Computed values

At the r2SCAN meta-GGA level, tetragonal RhPt3 (112) [I4/mmm] shows a surface energy of 1.78 J/m2.

According to r²SCAN+rVV10, tetragonal HgBeSe2 (114) [I-42d] has a surface energy of 0.60 J/m2.

According to r2SCAN meta-GGA, the (01-12) surface of CaPdF6 [R-3] has a surface energy of 0.36 J/m2.

At the r2SCAN meta-GGA level, orthorhombic ditantalum silicide (113) [Fddd] shows a surface energy of 2.93 J/m2.

According to r2SCAN meta-GGA, orthorhombic Fe5Ni3 (001) [Cmmm] has a surface energy of 2.38 J/m2.

At the r2SCAN meta-GGA level, the (11-22) surface of CaSiTeO6 [P312] shows a surface energy of 1.19 J/m2.

At the r2SCAN meta-GGA level, the (110) surface of Mg16InGa7P8N32 [Cm] shows a surface energy of 1.48 J/m2.

At the r2SCAN meta-GGA level, the (101) surface of BaTi(AsO4)2 [C2/m] shows a surface energy of 0.56 J/m2.